DFT results

Co2Si (Fm-3m) ((001) plane strained biaxially by -2%) was studied in PET-OMat-S (machine-learned potential), where its lowest zone-center optical phonon frequency (negative if imaginary) equals 228.6 cm^-1.
Within MACE-MPA-0+D3(BJ) (machine-learned potential), I6LuSb (C2) is found to have a lowest zone-center optical phonon frequency (negative if imaginary) of 33.72 cm^-1.
Within Stillinger-Weber (force field), ordered Cd0.6Hg0.4S0.2Te0.8 (R3m) is found to have a lowest zone-center optical phonon frequency (negative if imaginary) of 26.75 cm^-1.
CoIn4 (Pm-3m) was studied in SOGGA, where its lowest zone-center optical phonon frequency (negative if imaginary) equals 40.04 cm^-1.
Within PBEsol, LaZr3Al8 (P3m1) is found to have a lowest zone-center optical phonon frequency (negative if imaginary) of 117.0 cm^-1.
Within PET-OMAD-S (machine-learned potential), ordered Mg0.75Cd0.25Te (P-4m2) is found to have a lowest zone-center optical phonon frequency (negative if imaginary) of 32.15 cm^-1.
Cs2KIrO6 (Fm-3m) was studied in r2SCAN, where its lowest zone-center optical phonon frequency (negative if imaginary) equals 67.22 cm^-1.
Cs6OTe2 (P-3m1) was studied in r2SCAN+D3(BJ)-ATM, where its lowest zone-center optical phonon frequency (negative if imaginary) equals 22.33 cm^-1, its average high-frequency dielectric constant equals 4.083, its static refractive index n(0) averaged over directions equals 2.021 and its optical anisotropy Δn (ne − no) equals 0.008.
Within r2SCAN, NbNi2 (Immm) is found to have a lowest zone-center optical phonon frequency (negative if imaginary) of 169.6 cm^-1.
Within PBEsol, GaPPd4Zn (P4/mmm) is found to have a lowest zone-center optical phonon frequency (negative if imaginary) of 71.59 cm^-1.
Within SevenNet-l3i5 (machine-learned potential), LaCuSnS3 (P21/m) (remark: doubtful: it relaxed to a cell whose proportions differ from the given one's by over 8%) is found to have a lowest zone-center optical phonon frequency (negative if imaginary) of 37.08 cm^-1.
Within PBEsol, MoSi2-type PdTi2 (I4/mmm) ((110) plane strained biaxially by -0.75%) is found to have a lowest zone-center optical phonon frequency (negative if imaginary) of 156.4 cm^-1.